ordered ScSn₀.₅Si₀.₅Se₃ (R3) was studied in r2SCAN+rVV10, where its enthalpy of formation equals -1.1 eV per atom.

Within r²SCAN, V₃Rh₇O₂₀ (Cmmm) is found to have an enthalpy of formation of -1.5 eV per atom.

Within r2SCAN+rVV10, alpha-PbO2-type ZnF₂ is found to have an enthalpy of formation of -2.6 eV per atom. When ZnF2 (P42/mnm) is measured, the formation enthalpy is -764 kJ/mol (298 K).

Ga2MoSe6 (P21/c) was studied in r2SCAN+rVV10, where its enthalpy of formation equals -0.6 eV per atom.

Within r²SCAN, Be₁₇Ru₂ (R3̄m) is found to have an enthalpy of formation of -0.2 eV per atom.

Within r²SCAN, MoIn₂O₆ (P2/c) is found to have an enthalpy of formation of -1.9 eV per atom.

Within r2SCAN+U, Fe₂Li₃O₅ (C2/c) is found to have an enthalpy of formation of -1.9 eV per atom.

Within r²SCAN, Li4O(O2) (C2/m) is found to have an enthalpy of formation of -1.7 eV per atom.

Within GGA-PBEsol, Sc2WNiOs4B2 (P4/mbm) is found to have an enthalpy of formation of -0.5 eV per atom.

Within r²SCAN, Ni₂C (Pnnm) is found to have an enthalpy of formation of 0.2 eV per atom.

Within r²SCAN, VCdCaO₃Te (P1) is found to have an enthalpy of formation of -2.2 eV per atom.

Within r²SCAN, Fe₅B₂P (I4/mcm) is found to have an enthalpy of formation of -0.3 eV per atom.

VNiB (Pnma) was studied in r²SCAN, where its enthalpy of formation equals -0.6 eV per atom.

CdGe₅Mo₂O₁₂ (P312) was studied in r2SCAN+U, where its enthalpy of formation equals -1.7 eV per atom.

Within r2SCAN+rVV10, Mn2Te2Se (Cmcm) is found to have an enthalpy of formation of -0.4 eV per atom.

BaCo2Ge2 (I4/mmm) was studied in r²SCAN, where its enthalpy of formation equals -0.3 eV per atom.

TiCa₄O₅ (R3̄m) was studied in r2SCAN+U, where its enthalpy of formation equals -3.1 eV per atom.

Within r2SCAN+U, Cu3NiO5 (P1) is found to have an enthalpy of formation of -0.8 eV per atom.

Within r²SCAN, CaSiO₂ (P1̄) is found to have an enthalpy of formation of -2.8 eV per atom.

VTaTi₂N₆ (P4̄m2) was studied in r²SCAN, where its enthalpy of formation equals -1.3 eV per atom.

Al₅ZnFe₄ (P4/m) was studied in r²SCAN, where its enthalpy of formation equals -0.2 eV per atom.

Within r2SCAN+rVV10, Al₂BeGe₂As₄ (P4̄) is found to have an enthalpy of formation of -0.4 eV per atom.

Pd₅CoGe₂Si (Amm2) was studied in r²SCAN, where its enthalpy of formation equals -0.5 eV per atom.

RuNiCl₆ (R3̄) was studied in r2SCAN+U+rVV10, where its enthalpy of formation equals -0.8 eV per atom.